Relaxed structures from a DFT study of HCHO adsorbed on Rh(111) precovered with 3.0 CH2CHCH2 per nm²

They can include metastable forms and reference structures, such as a clean host or a free molecule. Learned potentials proposed many of the starting structures, and made any amorphous part.

A slab (C10H17ORh64), relaxed in rev-vdW-DF2 with the first 32 atoms held:
92
Lattice="10.7803 0 0 -5.3901 9.336 0 0 0 22.5" pbc="T T F"
Rh 0 1.556 6
Rh 2.695 1.556 6
Rh 5.39 1.556 6
Rh 8.085 1.556 6
Rh -1.347 3.89 6
Rh 1.347 3.89 6
Rh 4.043 3.89 6
Rh 6.738 3.89 6
Rh -2.695 6.224 6
Rh 0 6.224 6
Rh 2.695 6.224 6
Rh 5.39 6.224 6
Rh -4.043 8.558 6
Rh -1.348 8.558 6
Rh 1.348 8.558 6
Rh 4.043 8.558 6
Rh 1.347 0.778 8.2
Rh 4.043 0.778 8.2
Rh 6.738 0.778 8.2
Rh 9.433 0.778 8.2
Rh 0 3.112 8.2
Rh 2.695 3.112 8.2
Rh 5.39 3.112 8.2
Rh 8.085 3.112 8.2
Rh -1.347 5.446 8.2
Rh 1.347 5.446 8.2
Rh 4.043 5.446 8.2
Rh 6.738 5.446 8.2
Rh -2.695 7.78 8.2
Rh 0 7.78 8.2
Rh 2.695 7.78 8.2
Rh 5.39 7.78 8.2
Rh -2.71 9.33 10.347
Rh 5.395 0.018 10.372
Rh 10.758 0.002 10.373
Rh 1.341 2.328 10.356
Rh 4.05 2.335 10.378
Rh 6.737 2.324 10.384
Rh 9.427 2.33 10.419
Rh -0.002 4.66 10.411
Rh 2.679 4.661 10.363
Rh 5.386 4.681 10.376
Rh 8.091 4.652 10.359
Rh -1.345 7 10.365
Rh 1.326 6.999 10.376
Rh 4.037 7.007 10.382
Rh 6.732 6.99 10.366
Rh 2.7 9.335 10.39
Rh 4.027 3.916 12.493
Rh 6.725 3.911 12.5
Rh -2.718 6.242 12.494
Rh 2.668 6.225 12.497
Rh -4.032 8.54 12.487
Rh 1.326 8.543 12.501
Rh -1.367 8.576 12.499
Rh 2.657 1.534 12.601
Rh 8.055 1.538 12.62
Rh -0.01 1.551 12.577
Rh -1.384 3.909 12.615
Rh 1.374 3.908 12.573
Rh 4.024 8.535 12.631
Rh 5.338 1.574 12.704
Rh -0.019 6.245 12.711
Rh 5.388 6.21 12.725
H 0.339 1.61 14.337
C 1.506 1.98 14.309
O 1.61 3.289 14.539
C 7.568 1.384 14.679
C 6.287 2.07 14.691
C -1.331 4.348 14.684
C -0.997 5.77 14.69
C 5.346 7.245 14.72
C 4.206 8.152 14.698
C 5.023 1.434 14.819
H 6.312 3.16 14.833
C 5.252 5.831 14.825
C 0.321 6.291 14.824
H -1.833 6.473 14.835
H 6.331 7.7 14.897
H 7.506 0.33 14.976
H 3.264 7.7 15.041
H 4.989 0.383 15.127
H 1.953 1.321 15.085
H 4.175 2.04 15.146
H -0.55 3.7 15.099
H -2.331 4.134 15.083
H 4.287 5.38 15.085
H 1.125 5.604 15.102
H 8.394 1.909 15.174
H 6.126 5.285 15.192
H 0.441 7.32 15.176
H 4.394 9.13 15.158

A slab (C10H17ORh64), relaxed in rev-vdW-DF2 with the first 32 atoms held:
92
Lattice="10.7803 0 0 -5.3901 9.336 0 0 0 22.5" pbc="T T F"
Rh 0 1.556 6
Rh 2.695 1.556 6
Rh 5.39 1.556 6
Rh 8.085 1.556 6
Rh -1.347 3.89 6
Rh 1.347 3.89 6
Rh 4.043 3.89 6
Rh 6.738 3.89 6
Rh -2.695 6.224 6
Rh 0 6.224 6
Rh 2.695 6.224 6
Rh 5.39 6.224 6
Rh -4.043 8.558 6
Rh -1.348 8.558 6
Rh 1.348 8.558 6
Rh 4.043 8.558 6
Rh 1.347 0.778 8.2
Rh 4.043 0.778 8.2
Rh 6.738 0.778 8.2
Rh 9.433 0.778 8.2
Rh 0 3.112 8.2
Rh 2.695 3.112 8.2
Rh 5.39 3.112 8.2
Rh 8.085 3.112 8.2
Rh -1.347 5.446 8.2
Rh 1.347 5.446 8.2
Rh 4.043 5.446 8.2
Rh 6.738 5.446 8.2
Rh -2.695 7.78 8.2
Rh 0 7.78 8.2
Rh 2.695 7.78 8.2
Rh 5.39 7.78 8.2
Rh 2.691 4.67 10.344
Rh -1.347 2.339 10.362
Rh 1.347 2.333 10.364
Rh 4.038 2.328 10.361
Rh 6.73 2.347 10.367
Rh 0.004 4.663 10.428
Rh 5.39 4.66 10.446
Rh 8.079 4.664 10.385
Rh -1.357 6.993 10.365
Rh 1.335 7.006 10.374
Rh 4.045 6.997 10.354
Rh 6.734 7 10.383
Rh -5.386 9.335 10.365
Rh -2.707 9.317 10.391
Rh -0.004 9.335 10.373
Rh 2.68 9.324 10.383
Rh 8.08 1.542 12.488
Rh -0.008 1.562 12.502
Rh 5.387 1.562 12.502
Rh -2.691 6.235 12.504
Rh 2.695 6.257 12.484
Rh -1.372 8.592 12.512
Rh 4.024 8.592 12.496
Rh 2.687 1.565 12.608
Rh -1.353 3.866 12.61
Rh 1.36 3.924 12.571
Rh 4.003 3.927 12.571
Rh -0.014 6.244 12.605
Rh 5.374 6.254 12.608
Rh 6.723 3.88 12.714
Rh -4.043 8.565 12.736
Rh 1.342 8.569 12.723
O 2.689 3.75 14.273
C 2.654 2.381 14.518
C -1.717 3.547 14.671
C 7.74 4.147 14.733
C 0.168 6.575 14.682
C 5.244 6.649 14.677
C 0.419 8.011 14.708
C 5.68 8.04 14.701
C 6.515 3.427 14.794
C -3.737 8.426 14.841
C 1.709 8.6 14.825
H 9.092 2.472 14.906
H -0.452 8.66 14.881
H 4.915 8.814 14.862
H 1.716 2.096 15.029
H 6.561 2.35 14.989
H 7.716 5.219 14.965
H 1.001 5.949 15.037
H 4.205 6.48 14.993
H 3.557 2.034 15.057
H -0.795 6.283 15.122
H -3.01 7.643 15.092
H 2.547 7.95 15.098
H 7.183 0.287 15.201
H 5.62 3.915 15.189
H -0.915 4.1 15.173
H 5.932 5.96 15.178
H 1.887 0.068 15.263

A slab (C10H17ORh64), relaxed in rev-vdW-DF2 with the first 32 atoms held:
92
Lattice="10.7803 0 0 -5.3901 9.336 0 0 0 22.5" pbc="T T F"
Rh 0 1.556 6
Rh 2.695 1.556 6
Rh 5.39 1.556 6
Rh 8.085 1.556 6
Rh -1.347 3.89 6
Rh 1.347 3.89 6
Rh 4.043 3.89 6
Rh 6.738 3.89 6
Rh -2.695 6.224 6
Rh 0 6.224 6
Rh 2.695 6.224 6
Rh 5.39 6.224 6
Rh -4.043 8.558 6
Rh -1.348 8.558 6
Rh 1.348 8.558 6
Rh 4.043 8.558 6
Rh 1.347 0.778 8.2
Rh 4.043 0.778 8.2
Rh 6.738 0.778 8.2
Rh 9.433 0.778 8.2
Rh 0 3.112 8.2
Rh 2.695 3.112 8.2
Rh 5.39 3.112 8.2
Rh 8.085 3.112 8.2
Rh -1.347 5.446 8.2
Rh 1.347 5.446 8.2
Rh 4.043 5.446 8.2
Rh 6.738 5.446 8.2
Rh -2.695 7.78 8.2
Rh 0 7.78 8.2
Rh 2.695 7.78 8.2
Rh 5.39 7.78 8.2
Rh 2.694 4.669 10.345
Rh 1.335 6.995 10.35
Rh -1.347 2.344 10.355
Rh 1.345 2.329 10.367
Rh 4.037 2.333 10.358
Rh 6.728 2.34 10.374
Rh 0.001 4.662 10.429
Rh 5.389 4.662 10.445
Rh 8.081 4.665 10.386
Rh -1.357 6.997 10.388
Rh 4.044 7.005 10.379
Rh 6.735 6.995 10.359
Rh -2.694 9.319 10.391
Rh -0.017 9.335 10.369
Rh 2.694 9.326 10.383
Rh 5.382 9.327 10.37
Rh 8.082 1.544 12.489
Rh -0.017 1.557 12.5
Rh 5.38 1.556 12.502
Rh -2.736 6.239 12.506
Rh 2.657 6.261 12.483
Rh -4.048 8.59 12.505
Rh 1.334 8.581 12.496
Rh 2.687 1.566 12.614
Rh -1.363 3.857 12.604
Rh 1.35 3.921 12.583
Rh 3.994 3.927 12.559
Rh -0.026 6.234 12.601
Rh 5.367 6.256 12.626
Rh 6.709 3.886 12.72
Rh -1.374 8.566 12.739
Rh 4.016 8.581 12.735
O 2.663 3.754 14.273
C 2.695 2.387 14.522
C -1.768 3.485 14.653
C 7.712 4.134 14.736
C -0.023 6.548 14.685
C 5.083 6.579 14.694
C -0.357 7.964 14.708
C 4.864 8.02 14.728
C 6.467 3.448 14.801
C -1.69 8.449 14.84
C 3.581 8.627 14.825
H 8.989 2.406 14.868
H 5.743 8.65 14.925
H 0.462 8.678 14.874
H 3.631 2.103 15.038
H 6.485 2.368 14.99
H 7.722 5.204 14.977
H 4.219 5.976 15.01
H 1.791 2.041 15.059
H -0.8 5.907 15.118
H 0.98 6.289 15.05
H -2.47 7.72 15.093
H 2.729 7.986 15.077
H 8.896 0.313 15.206
H -0.938 3.978 15.172
H 5.591 3.966 15.197
H 6.013 6.261 15.182
H 3.539 0.104 15.264

A slab (C10H17ORh64), relaxed in rev-vdW-DF2 with the first 32 atoms held:
92
Lattice="10.7803 0 0 -5.3901 9.336 0 0 0 22.5" pbc="T T F"
Rh 0 1.556 6
Rh 2.695 1.556 6
Rh 5.39 1.556 6
Rh 8.085 1.556 6
Rh -1.347 3.89 6
Rh 1.347 3.89 6
Rh 4.043 3.89 6
Rh 6.738 3.89 6
Rh -2.695 6.224 6
Rh 0 6.224 6
Rh 2.695 6.224 6
Rh 5.39 6.224 6
Rh -4.043 8.558 6
Rh -1.348 8.558 6
Rh 1.348 8.558 6
Rh 4.043 8.558 6
Rh 1.347 0.778 8.2
Rh 4.043 0.778 8.2
Rh 6.738 0.778 8.2
Rh 9.433 0.778 8.2
Rh 0 3.112 8.2
Rh 2.695 3.112 8.2
Rh 5.39 3.112 8.2
Rh 8.085 3.112 8.2
Rh -1.347 5.446 8.2
Rh 1.347 5.446 8.2
Rh 4.043 5.446 8.2
Rh 6.738 5.446 8.2
Rh -2.695 7.78 8.2
Rh 0 7.78 8.2
Rh 2.695 7.78 8.2
Rh 5.39 7.78 8.2
Rh 1.349 2.338 10.348
Rh -2.697 4.672 10.334
Rh 5.376 0.001 10.361
Rh 8.077 0.006 10.388
Rh 10.768 0.017 10.393
Rh 6.73 2.324 10.378
Rh 9.426 2.332 10.373
Rh 4.035 2.35 10.375
Rh 0.004 4.682 10.399
Rh 2.683 4.666 10.399
Rh 5.371 4.677 10.378
Rh -1.352 7.011 10.386
Rh 1.344 6.997 10.38
Rh 4.032 7.017 10.395
Rh 6.713 7.006 10.369
Rh -2.697 9.333 10.382
Rh 0.025 1.583 12.525
Rh 5.364 1.555 12.511
Rh -1.395 3.922 12.486
Rh 6.737 3.893 12.49
Rh -2.73 6.218 12.496
Rh 2.667 6.243 12.51
Rh -4.056 8.543 12.503
Rh 1.334 8.561 12.495
Rh 2.728 1.521 12.602
Rh 1.354 3.857 12.587
Rh 4.06 3.894 12.613
Rh -1.362 8.545 12.638
Rh 4.03 8.61 12.639
Rh 8.047 1.592 12.712
Rh -0.015 6.214 12.73
Rh 5.388 6.23 12.714
O 0.803 2.543 14.277
C 1.915 1.737 14.5
C 8.129 0.749 14.737
C 4.29 4.237 14.683
C 4.562 5.668 14.708
C -0.111 7.232 14.745
C -1.2 8.206 14.712
C 3.84 9.121 14.696
C 8.296 2.16 14.776
C -0.284 5.824 14.816
C 5.848 6.264 14.808
H 1.626 0.751 14.914
H 3.688 6.303 14.898
H 10.194 0.202 15.022
H 7.135 0.355 14.982
H 9.295 2.567 14.963
H 5.107 3.595 15.042
H -1.286 5.431 15.026
H 6.705 5.623 15.046
H 0.894 7.622 14.954
H 2.677 2.225 15.129
H 7.465 2.773 15.138
H 3.324 3.979 15.135
H -2.169 7.819 15.06
H 0.533 5.197 15.182
H 5.931 7.29 15.178
H 3.611 8.179 15.209
H -0.959 9.182 15.154

A slab (C10H17ORh64), relaxed in rev-vdW-DF2 with the first 32 atoms held:
92
Lattice="10.7803 0 0 -5.3901 9.336 0 0 0 22.5" pbc="T T F"
Rh 0 1.556 6
Rh 2.695 1.556 6
Rh 5.39 1.556 6
Rh 8.085 1.556 6
Rh -1.347 3.89 6
Rh 1.347 3.89 6
Rh 4.043 3.89 6
Rh 6.738 3.89 6
Rh -2.695 6.224 6
Rh 0 6.224 6
Rh 2.695 6.224 6
Rh 5.39 6.224 6
Rh -4.043 8.558 6
Rh -1.348 8.558 6
Rh 1.348 8.558 6
Rh 4.043 8.558 6
Rh 1.347 0.778 8.2
Rh 4.043 0.778 8.2
Rh 6.738 0.778 8.2
Rh 9.433 0.778 8.2
Rh 0 3.112 8.2
Rh 2.695 3.112 8.2
Rh 5.39 3.112 8.2
Rh 8.085 3.112 8.2
Rh -1.347 5.446 8.2
Rh 1.347 5.446 8.2
Rh 4.043 5.446 8.2
Rh 6.738 5.446 8.2
Rh -2.695 7.78 8.2
Rh 0 7.78 8.2
Rh 2.695 7.78 8.2
Rh 5.39 7.78 8.2
Rh -1.356 7.012 10.347
Rh 2.695 9.335 10.35
Rh -0.003 0.005 10.393
Rh 2.708 0.004 10.395
Rh 5.391 0.02 10.396
Rh -1.336 2.33 10.371
Rh 1.352 2.33 10.387
Rh 4.039 2.331 10.397
Rh 6.735 2.339 10.383
Rh -0.004 4.692 10.373
Rh 2.707 4.679 10.38
Rh 5.393 4.661 10.361
Rh 8.08 4.663 10.38
Rh -4.044 7.015 10.361
Rh 1.348 7.007 10.374
Rh 4.038 7.006 10.386
Rh 8.107 1.551 12.496
Rh -1.349 3.889 12.5
Rh 1.329 3.924 12.495
Rh 4.02 3.896 12.505
Rh 5.401 6.217 12.511
Rh -4.065 8.543 12.504
Rh 1.356 8.578 12.484
Rh 2.676 1.562 12.625
Rh 6.742 3.888 12.618
Rh -2.745 6.21 12.607
Rh -0.045 6.228 12.571
Rh -1.359 8.539 12.57
Rh 4.028 8.542 12.624
Rh -0.011 1.575 12.732
Rh 5.414 1.557 12.723
Rh 2.691 6.211 12.715
O -0.844 7.299 14.265
C -2.036 6.617 14.514
C 0.85 1.166 14.737
C 2.248 1.587 14.694
C 5.54 2.602 14.74
C 6.589 3.615 14.701
C 2.631 7.194 14.7
C 3.749 8.135 14.687
C 5.787 1.203 14.799
C -0.248 2.069 14.805
C 2.785 5.784 14.812
H 1.625 7.602 14.874
H 0.664 0.113 14.974
H 6.817 0.878 14.988
H 2.411 2.617 15.044
H 4.527 2.951 14.965
H -0.041 3.127 15.005
H -1.857 5.659 15.037
H -2.767 7.257 15.042
H 7.574 3.276 15.053
H 6.307 4.588 15.125
H 1.931 5.188 15.147
H 3.767 5.384 15.09
H 4.694 7.704 15.052
H 5.026 0.525 15.194
H 2.943 0.872 15.153
H 9.574 1.72 15.196
H 3.525 9.1 15.159

A slab (C9H15Rh64), relaxed in rev-vdW-DF2 with the first 32 atoms held:
88
Lattice="10.7803 0 0 -5.3901 9.336 0 0 0 22.5" pbc="T T F"
Rh 0 1.556 6
Rh 2.695 1.556 6
Rh 5.39 1.556 6
Rh 8.085 1.556 6
Rh -1.347 3.89 6
Rh 1.347 3.89 6
Rh 4.043 3.89 6
Rh 6.738 3.89 6
Rh -2.695 6.224 6
Rh 0 6.224 6
Rh 2.695 6.224 6
Rh 5.39 6.224 6
Rh -4.043 8.558 6
Rh -1.348 8.558 6
Rh 1.348 8.558 6
Rh 4.043 8.558 6
Rh 1.347 0.778 8.2
Rh 4.043 0.778 8.2
Rh 6.738 0.778 8.2
Rh 9.433 0.778 8.2
Rh 0 3.112 8.2
Rh 2.695 3.112 8.2
Rh 5.39 3.112 8.2
Rh 8.085 3.112 8.2
Rh -1.347 5.446 8.2
Rh 1.347 5.446 8.2
Rh 4.043 5.446 8.2
Rh 6.738 5.446 8.2
Rh -2.695 7.78 8.2
Rh 0 7.78 8.2
Rh 2.695 7.78 8.2
Rh 5.39 7.78 8.2
Rh -0.003 4.665 10.346
Rh 2.685 0.019 10.365
Rh 5.394 0.023 10.391
Rh 10.765 0.007 10.4
Rh 1.346 2.327 10.385
Rh 4.036 2.329 10.398
Rh 6.732 2.334 10.385
Rh 9.438 2.323 10.376
Rh 2.705 4.676 10.38
Rh 5.386 4.659 10.361
Rh 8.073 4.657 10.373
Rh -1.351 7.016 10.356
Rh 1.352 7.006 10.373
Rh 4.03 7.005 10.386
Rh 6.724 7.015 10.357
Rh 2.696 9.334 10.361
Rh 8.098 1.55 12.501
Rh -1.358 3.914 12.508
Rh 1.322 3.924 12.493
Rh 4.02 3.899 12.503
Rh -2.701 6.231 12.517
Rh -0.038 6.224 12.511
Rh 5.415 6.219 12.51
Rh -4.043 8.531 12.51
Rh -1.367 8.552 12.52
Rh 1.313 8.554 12.507
Rh 2.669 1.562 12.63
Rh 6.745 3.896 12.623
Rh 4.026 8.534 12.624
Rh -0.02 1.576 12.726
Rh 5.407 1.554 12.729
Rh 2.676 6.21 12.72
C 0.838 1.188 14.738
C 2.227 1.631 14.695
C 5.525 2.58 14.739
C 6.583 3.583 14.7
C 2.654 7.187 14.71
C 3.774 8.125 14.688
C 5.76 1.178 14.808
C -0.275 2.072 14.798
C 2.799 5.775 14.812
H 1.654 7.605 14.897
H 0.671 0.132 14.975
H 6.785 0.842 15.005
H 2.372 2.67 15.028
H 4.516 2.938 14.966
H -0.091 3.135 14.996
H 7.566 3.236 15.048
H 4.721 7.69 15.042
H 6.314 4.556 15.13
H 3.781 5.37 15.08
H 4.988 0.517 15.21
H 2.93 0.934 15.168
H 9.551 1.707 15.184
H 1.946 5.183 15.155
H 3.556 9.09 15.161
